orthorhombic AlHf2Si (Amm2), slab: large by r²SCAN (remark: −1.88 eV on another face) => adsorption energy of CO by r2SCAN -2.257 eV
PdGeS (Pca21) by r2SCAN+rVV10 => shear modulus 65 GPa, Young's modulus 167 GPa
rhombohedral Sc17B36Sb (R-3m) by r²SCAN => formation energy -0.80 eV/atom
monoclinic In7HoSb24S48 (Cm) by HSE06+D3 (remark: 4f levels left out) => calculated band gap 1.88 eV
monoclinic N8S16As7F48P (C2/m) by rev-vdW-DF2 => magnetic moment 0.00 μB/atom
cubic LaTl3O6 (Ia-3), (111) facet by r²SCAN => ionization potential 5.86 eV
tetragonal V2BiGdO8 (I-4m2) by r2SCAN+U => formation energy -2.61 eV/atom
L12 PtFe3, (111) facet by r²SCAN => surface energy 2.09 J/m2
CuAu-ordered Ga0.5Al0.5As (P-4m2) by r²SCAN => volume 22.8 Å³/atom
trigonal Fe4MnTi (P-3m1), neutral Mn vacancy, Mn-rich conditions by r²SCAN => formation energy 1.41 eV
trigonal ordered Mg0.125Cd0.875O (P3m1) by the study of doping limits (r2SCAN, against HSE06's band edges) => n-type doping limit below the conduction-band bottom -2.09 eV, p-type doping limit above the valence-band top 0.45 eV
β-PbO by vdW-DF-cx => density 9.74 g/cm³, energy above competing phases -188 meV/atom [experiment: density 9.642 g/cm³ (orthorhombic)]
hexagonal NiHf5Sb3 (P6_3/mcm), (11-20) facet, spin polarization neglected by r2SCAN+rVV10 => surface energy 1.63 J/m2
tetragonal Fe3B (I-4) by r²SCAN => formation energy -0.14 eV/atom
wolframite-type MoNiO4, (120) facet by r²SCAN => surface energy 0.89 J/m2
SrTiO3 (P63/mmc) by r²SCAN => magnetic moment 0.00 μB/atom